First-principles data

Compound	Space group	Case	Method	Mean atomic volume [Å3/atom]
indium copper oxide (In3Cu5O4)	C2, No. 5	-1% biaxial strain in the (001) plane	DFT-r2SCAN	16.6